DFT results

We ran r2SCAN+rVV10 shifted to the HSE06 gap on C₂₆H₃₂N₄O₈Zn [P-1, No. 2] and found that its long-wavelength index of refraction is 1.71, its optical dielectric constant is 2.92, its n at 589 nm is 1.75, its Δn (long-wavelength limit) is 0.276, its optical birefringence at 589 nm is 0.314 and its ν_d is 26.

When ZnAl2Te3Se [P1] is calculated with r2SCAN+rVV10 shifted to the HSE06 gap, the long-wavelength index of refraction is 2.65, the optical dielectric constant is 7.02, the n at 589 nm is 2.87, the Δn (long-wavelength limit) is 0.031, the optical birefringence at 589 nm is 0.057 and the direct absorption onset at α = 1 μm⁻¹ is 2.67 eV.

When Po₂SeSr₃ [P-3m1, No. 164] is calculated with r2SCAN shifted to the HSE06 gap+SOC, the long-wavelength index of refraction is 2.49, the optical dielectric constant is 6.19, the n at 589 nm is 2.92, the Δn (long-wavelength limit) is 0.014, the optical birefringence at 589 nm is 0.044 and the direct absorption onset at α = 1 μm⁻¹ is 2.08 eV.

When Cs₂S₆Sc₂Ti [C2/m, No. 12] is calculated with r2SCAN+rVV10 shifted to the HSE06 gap, the long-wavelength index of refraction is 2.43, the optical dielectric constant is 5.92, the n at 589 nm is 2.77, the Δn (long-wavelength limit) is 0.236, the optical birefringence at 589 nm is 0.481 and the direct absorption onset at α = 1 μm⁻¹ is 2.34 eV.

We ran r2SCAN+rVV10 shifted to the HSE06 gap on Pb3Sb2Te2S4 [R-3m] and found that its long-wavelength index of refraction is 4.22, its optical dielectric constant is 17.8, its n at 589 nm is 5.76, its Δn (long-wavelength limit) is 0.189, its optical birefringence at 589 nm is 0.545 and its direct absorption onset at α = 1 μm⁻¹ is 1.15 eV.

When HgWCl4 [P-1] is calculated with r2SCAN+U+rVV10 shifted to the HSE06 gap, the long-wavelength index of refraction is 2.22, the optical dielectric constant is 4.92, the n at 589 nm is 2.46, the Δn (long-wavelength limit) is 0.321, the optical birefringence at 589 nm is 0.665 and the direct absorption onset at α = 1 μm⁻¹ is 2.31 eV.

We ran r2SCAN+rVV10 shifted to the HSE06 gap on C₁₂H₈CoN₈ [P-1, No. 2] and found that its long-wavelength index of refraction is 1.96, its optical dielectric constant is 3.84, its n at 589 nm is 2.05, its Δn (long-wavelength limit) is 0.518, its optical birefringence at 589 nm is 0.583 and its ν_d is 12.

We ran r2SCAN+rVV10 shifted to the HSE06 gap on Ba₄CaTe₅ [R-3m, No. 166] and found that its long-wavelength index of refraction is 2.35, its optical dielectric constant is 5.53, its n at 589 nm is 2.56, its Δn (long-wavelength limit) is 0.007, its optical birefringence at 589 nm is 0.013 and its direct absorption onset at α = 1 μm⁻¹ is 2.75 eV.